DFT results

Calculations on the (001) surface plane of SrPdPt in No. 74 (outermost layer half a plane of Sr, subsurface 2 Pt) with r2SCAN meta-GGA yield a WF of 3.01 eV.

Calculations on a random mixed crystal of B0.967Cr0.033As in No. 216 with r2SCAN meta-GGA yield a cell volume per atom of 13.9 A^3/atom.

With r2SCAN meta-GGA, we obtain for the Vac_B^{0} defect in Sc2VIr5B2 in No. 127 (B-rich) a formation energy before relaxation of 0.71 eV and a change in total magnetic moment of 0.0 μB.

Calculations on the (211) surface plane of Ta2Co in No. 140 (outermost layer Co, subsurface Ta) with r2SCAN meta-GGA yield a γ_surf of 2.83 J m⁻².

Calculations on the Sb_Te defect in BiSiTe3 in No. 148 with HSE06 hybrid DFT (remark: further charges may be stable) yield an E(+1/-1) - E_VBM of 0.04 eV and an E_CBM - E(+1/-1) of 1.20 eV.

With r2SCAN meta-GGA, we obtain for a random mixed crystal of Ta3BGa in No. 127 a cell volume per atom of 14.5 A^3/atom.

With HSE06 hybrid DFT, we obtain for the (110) surface of Cd2BeO3 in Cmc21 (ending in CdBeO over O, from the bulk band edges) an ionization potential of 6.44 eV.

Calculations on the (001) surface plane of m-HfO2 (outermost layer O, subsurface O and Hf, from the bulk band edges) with HSE06 hybrid DFT yield an ionization potential of 8.37 eV.

Calculations on CaTi4O8 in P-1 with r2SCAN+U yield an energy above the ground-state hull of 76 meV atom⁻¹ and a ρ_calc of 3.45 g cm⁻³.

With HSE06 hybrid DFT, we obtain for the Cl_O defect in C4H4BrN2NaO3 in No. 15 (8f site, fractional coordinates 0.15, 0.36, 0.86) an E(+1/0) - E_VBM of 1.87 eV, an E_CBM - E(+1/0) of 2.60 eV, an E(0/-1) - E_VBM of 4.05 eV and an E_CBM - E(0/-1) of 0.42 eV.

Calculations on the (110) surface plane of rock salt YSb (outermost layer half a plane of YSb, subsurface YSb) with r2SCAN+rVV10 yield a directionally averaged tensile surface stress of 0.7 N/m.

Calculations on Sr2P in No. 166 with r2SCAN+rVV10 yield a site-resolved magnetic moment (Sr) of 0.04 μB and a site-resolved magnetic moment (P) of 0.07 μB.

Calculations on the V_O defect in α-Al2O3 in No. 167 with HSE06 hybrid DFT yield an E(+2/+1) - E_VBM of 3.46 eV, an E_CBM - E(+2/+1) of 4.64 eV, an E(+1/0) - E_VBM of 4.05 eV, an E_CBM - E(+1/0) of 4.05 eV, an E(0/-2) - E_VBM of 7.89 eV and an E_CBM - E(0/-2) of 0.22 eV.

Calculations on a random mixed crystal of Hf0.5Ti0.5S3 in No. 11 with HSE06 hybrid DFT yield a theoretical band gap of 1.47 eV.

Calculations on interstitial H in BaZnPF in P4/nmm (in the growth that favours it most) with r2SCAN with HSE06 band edges yield a formation energy (EF = Eg/2) of 1.08 eV.

With HSE06 hybrid DFT, we obtain for the V_Si defect in Ag2HgSiS4 in No. 121 an E(+2/0) - E_VBM of 0.94 eV, an E_CBM - E(+2/0) of 0.59 eV, an E(0/-1) - E_VBM of 1.17 eV, an E_CBM - E(0/-1) of 0.36 eV, an E(-1/-2) - E_VBM of 1.18 eV and an E_CBM - E(-1/-2) of 0.35 eV.